Simulation summary

Within MACE-MPA-0 (machine-learned potential), a neutral platinum vacancy in PtY₂Si₃ [Fmmm, #69] (24-atom cell, from the pure elements) is found to have a formation energy of 2.83 eV.
A (001)-oriented surface of AlTa₂O₆ [P4₂/mnm, #136] (13.4 Å film) was studied in optB88-vdW (remark: doubtful: it includes the strain energy of another functional's geometry), where its surface energy equals 2.06 J/m2.
Neutral interstitial hydrogen in ordered CaIrGe₀.₅Si₀.₅ [P4mm, #99] (24-atom cell, from the pure elements) was studied in MACE-MPA-0 (machine-learned potential), where its formation energy equals -0.44 eV.
TiZnCu₂S₄ [Pmn2₁, #31] was studied in PBEsol, where its formation energy equals -0.77 eV/atom.
Within LDA, a (110)-oriented surface of Zn₂MgO₃ [C222₁, #20] (8.6 Å film) is found to have an ionization energy of 6.42 eV.
Within r2SCAN, Mo₂SrS₆ [C2/m, #12] (remark: doubtful) is found to have a hole mass (harmonic mean over directions) of 0.618 m_e.
Within PBEsol, a (100)-oriented surface of Fe₂P [Pnma, #62] (11.0 Å film) is found to have a mean distance to the nearest neighbour of 2.191 Å, a distance between the film's outermost nuclei of 10.21 Å and a shortest distance between two atoms of 2.105 Å.
A (0001)-oriented surface of 1T-NiLi₂O₂ (4.9 Å film) was studied in HSE06, where its electron affinity equals 0.93 eV.